Simulation summary

- Ca2ScInO in P4/mmm, tetragonal: r2SCAN meta-GGA solar absorptance α_s (opaque) 53 %, visible light transmittance of a 10 nm film 30 %, spectral width of the indefinite-permittivity range 0.00 eV, avg. Im ε_inter for λ from 800 to 2500 nm 19
- BaCaCu2P2 in P-3m1, trigonal: r2SCAN meta-GGA solar absorptance α_s (opaque) 64 %, visible light transmittance of a 10 nm film 34 %, spectral width of the indefinite-permittivity range 0.19 eV, avg. Im ε_inter for λ from 800 to 2500 nm 1.5
- SrSn2 in P-3m1, trigonal: r2SCAN meta-GGA solar absorptance α_s (opaque) 53 %, visible light transmittance of a 10 nm film 18 %, spectral width of the indefinite-permittivity range 0.00 eV, avg. Im ε_inter for λ from 800 to 2500 nm 10
- AgBiO(AsO4) in C2/c, monoclinic: r2SCAN meta-GGA solar absorptance α_s (opaque) 80 %, visible light transmittance of a 10 nm film 87 %, spectral width of the indefinite-permittivity range 0.29 eV, avg. Im ε_inter for λ from 800 to 2500 nm 3.7
- BaSrAuGeSi2 in Fmmm, orthorhombic: r2SCAN meta-GGA solar absorptance α_s (opaque) 56 %, visible light transmittance of a 10 nm film 27 %, spectral width of the indefinite-permittivity range 0.00 eV, avg. Im ε_inter for λ from 800 to 2500 nm 15
- LaCeVN4 in Cmcm, orthorhombic: r2SCAN meta-GGA solar absorptance α_s (opaque) 61 %, visible light transmittance of a 10 nm film 35 %, spectral width of the indefinite-permittivity range 0.00 eV, avg. Im ε_inter for λ from 800 to 2500 nm 7.3
- ZrNiAs in P63/mmc: r2SCAN meta-GGA solar absorptance α_s (opaque) 48 %, visible light transmittance of a 10 nm film 23 %, spectral width of the indefinite-permittivity range 0.00 eV, avg. Im ε_inter for λ from 800 to 2500 nm 37
- InPo in R3m: r²SCAN+rVV10 solar absorptance α_s (opaque) 62 %, visible light transmittance of a 10 nm film 35 %, spectral width of the indefinite-permittivity range 0.00 eV, avg. Im ε_inter for λ from 800 to 2500 nm 1.6
- MoIn4 in Im-3m, cubic: r2SCAN meta-GGA solar absorptance α_s (opaque) 55 %, visible light transmittance of a 10 nm film 20 %, avg. Im ε_inter for λ from 800 to 2500 nm 12
- Sr3Fe2RuO9 in P-3m1, trigonal: r²SCAN+U solar absorptance α_s (opaque) 74 %, visible light transmittance of a 10 nm film 51 %, spectral width of the indefinite-permittivity range 0.00 eV, avg. Im ε_inter for λ from 800 to 2500 nm 6.6
- AlP3 in R-3m: r2SCAN meta-GGA solar absorptance α_s (opaque) 55 %, visible light transmittance of a 10 nm film 22 %, spectral width of the indefinite-permittivity range 0.00 eV, avg. Im ε_inter for λ from 800 to 2500 nm 0.81
- Sr3Fe2NbO9 in P-3m1: r²SCAN+U solar absorptance α_s (opaque) 80 %, visible light transmittance of a 10 nm film 84 %, spectral width of the indefinite-permittivity range 0.00 eV, avg. Im ε_inter for λ from 800 to 2500 nm 5.9
- Hg3Tl4O2 in C2/m, monoclinic: r²SCAN+rVV10 solar absorptance α_s (opaque) 55 %, visible light transmittance of a 10 nm film 27 %, spectral width of the indefinite-permittivity range 0.00 eV, avg. Im ε_inter for λ from 800 to 2500 nm 12
- Hf2SbAs in R3m, rhombohedral: r2SCAN meta-GGA solar absorptance α_s (opaque) 47 %, visible light transmittance of a 10 nm film 23 %, spectral width of the indefinite-permittivity range 0.00 eV, avg. Im ε_inter for λ from 800 to 2500 nm 39
- NiZrSnS3 in Cmcm, orthorhombic: r²SCAN+rVV10 solar absorptance α_s (opaque) 58 %, visible light transmittance of a 10 nm film 27 %, spectral width of the indefinite-permittivity range 0.00 eV, avg. Im ε_inter for λ from 800 to 2500 nm 3.8
- GeTe2 in C2/c, monoclinic: r²SCAN+rVV10 solar absorptance α_s (opaque) 66 %, visible light transmittance of a 10 nm film 44 %, spectral width of the indefinite-permittivity range 0.00 eV, avg. Im ε_inter for λ from 800 to 2500 nm 4.7